Simulation summary

Within PBEsol ΔSCF on r2SCAN geometries, nitrogen substituting for oxygen complexed with calcium substituting for hafnium ($\mathrm{N_{O}}$–$\mathrm{Ca_{Hf}}$) in monoclinic HfO$_2$ (charge +3, on the O site with 3 Hf at 2.04 to 2.14 Å, atom: N with 3 O at 1.40 to 1.46 Å and 3 Hf at 2.61 to 2.69 Å, part of the defect) (remark: such values missed their lab check) is found to have a N 1s core-level binding energy shift relative to substitutional N on the O site in charge state -1 of 8.89 eV.
An N atom (bonded to 1 H at 1.01 Å and 2 Si at 1.69 to 1.73 Å; 3.2 Å from the defect's centre; 5.0 Å into the amorphous Si3N4 from the other interface) at an N vacancy (charge 0; spin moment 1 μB; 4.2 Å into the amorphous Si3N4 from the interface) in a stack of Si(111) with an overlayer of Si$_3$N$_4$ was studied in PBEsol ΔSCF on HSE06 geometries (remark: atoms' shifts narrowly missed their lab check; one small model of the interface; the mean of any spin-split line; atoms move off their sites), where its E$_B$(N 1s, with defect) − E$_B$(N 1s, same atom without defect) equals -1.89 eV.
An N atom (bonded to 2 H and C, and to Cu of the surface) of intact adsorbed tBuNH2 on clean (111) surface of copper (adsorbed at an areal density of 1.14/nm²) was studied in PBEsol ΔSCF on r2SCAN+rVV10 geometries (remark: not checked against measurements), where its core-level N 1s binding-energy shift (relative to N bonded to 2 H and C in gaseous tBuNH2, after adding the adsorbate-free surface's work function) equals -0.16 eV.
An N atom (bonded to 1 Al at 1.90 Å and 3 Ga at 1.94 to 1.98 Å; 3.2 Å from the defect's centre; 6.0 Å into the Al0.25Ga0.75N from the interface at the Ga face (0001) of GaN) at an N vacancy (charge +1; 6.1 Å into the Al0.25Ga0.75N from the interface at the Ga face (0001) of GaN) in a stack of fully strained Al$_{0.25}$Ga$_{0.75}$N epilayer on GaN(0001) was studied in r2SCAN ΔSCF on HSE06 geometries (remark: atoms' shifts narrowly missed their lab check; one small model of the interface; the alloy is an ordered stand-in; includes this model's interface dipole), where its N 1s CLS vs. the mean BE in the defect-free GaN interior equals 0.30 eV.
An N atom (bonded to 3 Hf at 2.03 to 2.15 Å and 1 Ti at 2.14 Å; 0.1 Å from the defect's centre; 2.1 Å into the amorphous HfO2 from the electrode's outer plane) at an O vacancy (2.2 Å into the amorphous HfO2 from the electrode's outer plane) in a stack of a-HfO$_2$ between two TiN(001) contacts was studied in r2SCAN ΔSCF (remark: atoms' shifts narrowly missed their lab check; one small model of the interface; the stack has a lower, rebuilt form; includes a wider rearrangement of the stack; atoms move off their sites), where its E$_B$(N 1s, with defect) − E$_B$(N 1s, same atom without defect) equals -0.18 eV.
Within PBEsol ΔSCF on r2SCAN+rVV10 geometries, an N atom (in NH2; bonded to 2 H, and to Ti of the surface) of the adsorbed product of the step NH3 → NH2* + H* (NH3 dissociates at a bond to H) on pristine TiN(100) (adsorbed at an areal density of 0.86/nm²) (remark: not checked against measurements; the program warned about the relaxation's electronic state; the product may have lower forms) is found to have a work-function-corrected N 1s binding energy shift vs. N with 3 bonded H neighbours in NH$_3$ vapour (Φ of the adsorbate-free surface added) of -5.26 eV.
Within PBEsol ΔSCF on r2SCAN+rVV10 geometries, an N atom (in C6H18HfN3; bonded to 2 C and Hf; one of 2 alike) of the adsorbed product of the step Hf(NMe2)4 → Hf(NMe2)3* + NMe2* on p(2×1)-O/W(110) (0.5 ML, threefold hollow) (adsorbed at an areal density of 0.88/nm²) (remark: not checked against measurements; the product may have lower forms; the hole is probably overscreened in this small cell) is found to have a BE(N 1s) + Φ(adsorbate-free surface) − BE(N 1s, N bonded to 2 C and Hf in Hf(NMe2)4 gas) of 0.19 eV.
Within r2SCAN ΔSCF on r2SCAN+rVV10 geometries, an N atom (in C4H13N2Si; bonded to 2 C and Si, and to Ge of the surface) of the adsorbed product of the step SiH(NMe2)3 → SiH(NMe2)2* + NMe2* on bare Ge(100), with buckled dimers (p(2×2)) (coverage 0.78 per nm²) (remark: not checked against measurements; the product may have lower forms) is found to have a N 1s core-level shift (CLS) referenced to N with 2 C and one Si as bonded neighbors in the free tris(dimethylamino)silane (3DMAS) molecule of 0.67 eV, an initial-state N 1s CLS (ref.: N bonded to 2 C and Si in gas-phase TDMAS, SiH(NMe2)3) of 3.07 eV and a final-state contribution to the N 1s core-level shift vs. N bonded to 2 C and Si in gas-phase SiH(NMe2)3 of -2.40 eV.
An N atom (bonded to C and W) of intact adsorbed W(NtBu)2(NMe2)2 on bare cubic TaN(100), distorted (coverage 0.65 per nm²) was studied in r2SCAN ΔSCF on r2SCAN+rVV10 geometries (remark: not checked against measurements; the thin slab distorts; the surface is metastable, as it has a lower form; the slab is probably too thin, so it may be 0.4 eV off; at best metastable, as a reacted form is lower; a bond of the surface opens), where its core-level N 1s binding-energy shift (relative to N bonded to C and W in gaseous W(NtBu)2(NMe2)2, after adding the adsorbate-free surface's work function) equals -1.90 eV, its initial-state part of the N 1s shift (relative to N bonded to C and W in gaseous W(NtBu)2(NMe2)2, after adding the adsorbate-free surface's work function) equals 0.25 eV and its final-state (screening) part of the N 1s shift (relative to N bonded to C and W in gaseous W(NtBu)2(NMe2)2, after adding the adsorbate-free surface's work function) equals -2.15 eV.
Within r2SCAN ΔSCF on r2SCAN+rVV10 geometries, an N atom (bonded to H, N and C) of intact adsorbed benzotriazole on bare monoclinic ZrO2(-111) (coverage 0.75 per nm²) (remark: not checked against measurements) is found to have a core-level N 1s binding-energy shift (relative to N bonded to H, C and N in gaseous benzotriazole) of 0.58 eV, an initial-state part of the N 1s shift (relative to N bonded to H, C and N in gaseous benzotriazole) of 1.86 eV and a final-state (screening) part of the N 1s shift (relative to N bonded to H, C and N in gaseous benzotriazole) of -1.28 eV.
Within HSE06 ΔSCF on r2SCAN+rVV10 geometries, an N atom (in C4H12N2Si; bonded to 2 C and Si; accepting an H bond from N; one of 2 alike) of the adsorbed product of the step N-SiH(NMe2)2* + H → N-Si(NMe2)2* + H2 (earlier: SiH(NMe2)3 binds at N-H and loses NMe2 as HNMe2) on β-Si$_3$N$_4$(0001) slab terminated by 6.0 NH$_2$ and 6.0 NH per square nanometer of surface (adsorbed at an areal density of 0.67/nm²) (remark: not checked against measurements; the product may have lower forms) is found to have a N 1s core-level shift (CLS) referenced to N with 2 C and one Si as bonded neighbors in the free tris(dimethylamino)silane (3DMAS) molecule of -1.08 eV.
Within PBEsol ΔSCF on r2SCAN geometries, germanium substituting for aluminum complexed with beryllium substituting for aluminum ($\mathrm{Ge_{Al}}$–$\mathrm{Be_{Al}}$) in AlN (charge 0, atom: N with 1 Ge at 1.86 Å, 2 Al at 1.90 Å and 1 Be at 1.92 Å, 1.9 Å from the defect) (remark: such values missed their lab check) is found to have a N 1s core-level shift relative to the perfect crystal of 0.29 eV.
Within HSE06 ΔSCF, an N atom (bonded to 4 Ga at 1.93 to 1.97 Å; 3.2 Å from the defect's centre; 5.9 Å into the GaN from the interface at the N face (000-1) of GaN) at an N vacancy (charge -1; 6.0 Å into the GaN from the interface at the N face (000-1) of GaN) in a stack of GaN capped with Si$_3$N$_4$ on its polar surfaces (remark: atoms' shifts narrowly missed their lab check; one small model of the interface) is found to have an E$_B$(N 1s, with defect) − E$_B$(N 1s, same atom without defect) of -0.64 eV.
Within RPBE ΔSCF on r2SCAN+rVV10 geometries, an N atom (in N2; bonded to N) of reacted N2O (split into N2 (on Pt) and O (on Pt)) on clean (111) surface of platinum (adsorbed at an areal density of 0.94/nm²) (remark: not checked against measurements; other products may be lower) is found to have a core-level N 1s binding-energy shift (relative to N bonded to N and O in gaseous N2O, after adding the adsorbate-free surface's work function) of -7.42 eV.
Within HSE06 ΔSCF on r2SCAN geometries, the nitrogen vacancy complexed with beryllium substituting for boron ($\mathrm{V_{N}}$–$\mathrm{Be_{B}}$) in h-BN (space group P6$_3$/mmc) (at the measured lattice, charge 0, atom: N with 2 B at 1.40 to 1.42 Å and 1 Be at 1.56 Å, 1.6 Å from the defect) (remark: such values missed their lab check) is found to have a N 1s core-level shift relative to the perfect crystal of -1.38 eV.
Within HSE06 ΔSCF on r2SCAN+rVV10 geometries, an N atom (in ClH3NSi; bonded to 2 H and Si; accepting an H bond from O, donating an H bond to O) of the adsorbed product of the step O-SiHCl2* + NH3 → O-SiHCl(NH2)* + HCl (earlier: SiHCl3 binds at O-H and loses Cl as HCl) on α-cristobalite SiO2(101) with 4.9 single silanols per nm² (coverage 0.61 per nm²) (remark: not checked against measurements; the product may have lower forms) is found to have a ΔBE(N 1s) vs. gas-phase NH$_3$ (reference N bonded to 3 H) of -0.52 eV.
An N atom (in C8H26HfN4; bonded to H, 2 C and Hf; donating an H bond to O; one of 2 alike) of reacted Hf(NMe2)4 (turned into C8H26HfN4 (with H2 from the slab, on O)) on hydroxylated (010) face of beta-Ga$_2$O$_3$ bearing 5.8 terminal and 5.8 bridging OH groups per square nanometer (adsorbed at an areal density of 0.73/nm²) was studied in r2SCAN ΔSCF on r2SCAN+rVV10 geometries (remark: not checked against measurements; other products may be lower), where its N 1s BE shift from N attached to 2 C and one Hf in TDMAHf vapor equals 1.73 eV, its initial-state component of the N 1s XPS chemical shift with respect to N bonded to 2 C and Hf in gaseous tetrakis(dimethylamido)hafnium equals 2.22 eV and its final-state contribution to the N 1s binding energy shift relative to N bonded to 2 C and Hf in gas-phase Hf(NMe2)4 equals -0.49 eV.
An N atom (bonded to 1 Si at 1.68 Å and 3 Ga at 2.05 to 2.07 Å; bonded to the added Si; 1.4 Å into the GaN from the interface at the Ga face (0001) of GaN) at a Ga dangling bond (backed by three N) with Si in place of the Ga (charge +2; 1.3 Å into the GaN from the interface at the Ga face (0001) of GaN) in a stack of GaN capped with SiO$_2$ on its polar surfaces was studied in HSE06 ΔSCF (remark: atoms' shifts narrowly missed their lab check; one small model of the interface), where its E$_B$(N 1s, with defect) − E$_B$(N 1s, same atom without defect) equals 1.90 eV.
An N atom (in C4H12N2Zr; bonded to 2 C and Zr; one of 2 alike) of the adsorbed product of the step O-H* + O-Zr(NMe2)3* → (O)2Zr(NMe2)2* + HNMe2 (earlier: Zr(NMe2)4 binds at O-H and loses NMe2 as HNMe2) on hydroxylated hexagonal La$_2$O$_3$(0001) (10.0 OH/nm²) (adsorbed at an areal density of 0.83/nm²) was studied in r2SCAN ΔSCF on r2SCAN+rVV10 geometries (remark: not checked against measurements; one of several forms of this termination; the surface is metastable, as it has a lower form; the product may have lower forms; a little less sure, as it converged slowly), where its N 1s core-level shift relative to N bonded to 2 C and Zr in gas-phase Zr(NMe2)4 equals -1.94 eV and its screening part of the nitrogen 1s chemical shift, ref. N bound to 2 C and Zr in gaseous TDMAZ equals -0.67 eV.
An N atom (bonded to 2 C, and to In of the surface) of intact adsorbed pyridine on bare bixbyite In2O3(111) (coverage 0.56 per nm²) was studied in r2SCAN ΔSCF on r2SCAN+rVV10 geometries (remark: not checked against measurements), where its nitrogen 1s core-level binding energy shift relative to N with 2 C neighbours in gaseous pyridine equals 0.53 eV, its initial-state part of the N 1s shift (relative to N bonded to 2 C in gaseous pyridine) equals 2.22 eV and its final-state (screening) part of the N 1s shift (relative to N bonded to 2 C in gaseous pyridine) equals -1.69 eV.
Within PBEsol ΔSCF on r2SCAN+rVV10 geometries, an N atom (bonded to 2 H and C, and to Zn of the surface; donating an H bond to S) of intact adsorbed aniline on bare zinc-blende ZnS(110) (adsorbed at an areal density of 0.82/nm²) (remark: not checked against measurements) is found to have a N 1s BE shift (ref. N bonded to 2 H and C in PhNH2 gas) of 0.29 eV.
An N atom (in C4H13N2Si; bonded to 2 C and Si; one of 2 alike) of the adsorbed product of the step Si-H* + SiH(NMe2)3 → Si-SiH(NMe2)2* + HNMe2 on (2×1)-reconstructed Si$_{0.5}$Ge$_{0.5}$(100) with each dimer atom capped by a single H (adsorbed at an areal density of 0.82/nm²) was studied in HSE06 ΔSCF on r2SCAN+rVV10 geometries (remark: not checked against measurements; one random arrangement of the alloy; the product may have lower forms), where its N 1s core-level shift (CLS) referenced to N with 2 C and one Si as bonded neighbors in the free tris(dimethylamino)silane (3DMAS) molecule equals -0.91 eV.
An N atom (bonded to 1 Si at 1.78 Å, 1 Al at 1.92 Å and 2 Ga at 1.99 to 2.07 Å; 0.0 Å from the defect's centre; 0.6 Å into the Al0.25Ga0.75N from the interface at the N face (000-1) of Al0.25Ga0.75N) at an N dangling bond (backed by two Ga and one Al) (charge +1; 0.6 Å into the Al0.25Ga0.75N from the interface at the N face (000-1) of Al0.25Ga0.75N) in a stack of Al$_{0.25}$Ga$_{0.75}$N capped with Si$_3$N$_4$ on its polar surfaces was studied in HSE06 ΔSCF (remark: atoms' shifts narrowly missed their lab check; one small model of the interface; the defect has rebonded away from its first site), where its N 1s CLS vs. the mean BE in the defect-free Al$_{0.25}$Ga$_{0.75}$N interior equals 1.06 eV.
An N atom (in C8H24N4Ta; bonded to 2 C and Ta; N-C 1.44 Å, N-Ta 2.07 Å) of reacted Ta(NMe2)5 (split into C8H24N4Ta (on Ru) and C2H6N (on Ru)) on clean (0001) surface of ruthenium (adsorbed at an areal density of 0.99/nm²) was studied in PBEsol ΔSCF on r2SCAN+rVV10 geometries (remark: not checked against measurements; other products may be lower; the hole is probably overscreened in this small cell; a charge-transfer final state, so the main line may lie higher), where its core-level N 1s binding-energy shift (relative to N bonded to 2 C and Ta in gaseous Ta(NMe2)5, a mean over 5 such atoms, after adding the adsorbate-free surface's work function) equals 0.25 eV.
A gallium interstitial complexed with indium substituting for gallium ($\mathrm{Ga_{i}}$–$\mathrm{In_{Ga}}$) in GaN (charge +3, atom: N with 3 Ga at 1.92 to 1.94 Å and 1 In at 2.10 Å, 2.1 Å from the defect) was studied in HSE06 ΔSCF on r2SCAN geometries (remark: such values missed their lab check), where its N 1s core-level shift relative to the perfect crystal equals 0.82 eV.
An N atom (bonded to 5 Ti at 2.06 to 2.10 Å; 2.2 Å from the defect's centre; 4.3 Å into the electrode from the electrode's outer plane) at a Ti vacancy (4.3 Å into the electrode from the electrode's outer plane) in a stack of monoclinic ZrO$_2$(010) sandwiched between TiN(001) electrodes with an excess of 5.5 O atoms/nm² was studied in LAK ΔSCF on r2SCAN geometries (remark: atoms' shifts narrowly missed their lab check; one small model of the interface), where its E$_B$(N 1s, with defect) − E$_B$(N 1s, same atom without defect) equals -0.65 eV.
An N atom (bonded to 3 Si at 1.74 to 1.82 Å; 3.5 Å from the defect's centre; 1.9 Å into the amorphous Si4O5N2 from the interface) at a Si dangling bond (backed by three Si, a centre of the Pb family) with P in place of the Si (charge 0; 0.9 Å into the Si from the interface) in a stack of Si(001) with an overlayer of Si$_4$O$_5$N$_2$ was studied in r2SCAN ΔSCF on HSE06 geometries (remark: atoms' shifts narrowly missed their lab check; one small model of the interface), where its E$_B$(N 1s, with defect) − E$_B$(N 1s, same atom without defect) equals 0.10 eV.
An N atom (in H8NSi3; bonded to 3 Si, and to Zn of the surface) of reacted trisilylamine (split into H8NSi3 (on O and Zn) and H (on Zn)) on hydroxylated wurtzite ZnO(0001), with 5.6 bridging OH per nm² (coverage 0.92 per nm²) was studied in PBEsol ΔSCF on r2SCAN+rVV10 geometries (remark: not checked against measurements; the slab has an unscreened polarization field; other products may be lower), where its ΔBE(N 1s) vs. gas-phase SiH$_3$(NSi$_2$H$_6$) (reference N bonded to 3 Si) equals -2.66 eV.
Within HSE06 ΔSCF on r2SCAN+rVV10 geometries, an N atom (in a molecule with no bond to the surface; bonded to 3 C; accepting an H bond from O) of intact adsorbed NMe3 on dimerized Si(100) (2×1) fully covered by OH/H pairs, one per dimer, with the OH groups in line along one side of the row (adsorbed at an areal density of 0.85/nm²) (remark: not checked against measurements; the surface is metastable, as it has a lower form) is found to have a core-level N 1s binding-energy shift (relative to N bonded to 3 C in gaseous NMe3) of -0.22 eV.
An N atom (bonded to 3 Si at 1.75 to 1.90 Å; 3.2 Å from the defect's centre; 3.1 Å into the amorphous Si3N4 from the interface) at an O vacancy (charge 0; 0.3 Å into the amorphous Si3N4 from the interface) in a stack of SiO2 on Si3N4 was studied in r2SCAN ΔSCF on HSE06 geometries (remark: atoms' shifts narrowly missed their lab check; one small model of the interface), where its E$_B$(N 1s, with defect) − E$_B$(N 1s, same atom without defect) equals -0.01 eV.
An N atom (bonded to 3 Si at 1.80 to 1.81 Å; 3.2 Å from the defect's centre; 1.0 Å into the 4H-SiC from the interface at the C face (000-1) of 4H-SiC) at interstitial H (charge -1; 0.2 Å into the amorphous SiO2 from the interface at the C face (000-1) of 4H-SiC) in a stack of nitrided SiO$_2$ layer on the basal faces of 4H-SiC was studied in HSE06 ΔSCF (remark: atoms' shifts narrowly missed their lab check; one small model of the interface; atoms move off their sites), where its E$_B$(N 1s, with defect) − E$_B$(N 1s, same atom without defect) equals -0.38 eV.
An N atom (bonded to 3 C and Al) of intact adsorbed AlH3(NEtMe2) on hydroxylated alpha-phase Al$_2$O$_3$ (0001) with 15.3 × 10¹⁴ bridging OH groups per cm² (adsorbed at an areal density of 0.73/nm²) was studied in r2SCAN ΔSCF on r2SCAN+rVV10 geometries (remark: not checked against measurements), where its core-level N 1s binding-energy shift (relative to N bonded to 3 C and Al in gaseous AlH3(NEtMe2)) equals -1.61 eV, its initial-state part of the N 1s shift (relative to N bonded to 3 C and Al in gaseous AlH3(NEtMe2)) equals -0.91 eV and its final-state (screening) part of the N 1s shift (relative to N bonded to 3 C and Al in gaseous AlH3(NEtMe2)) equals -0.70 eV.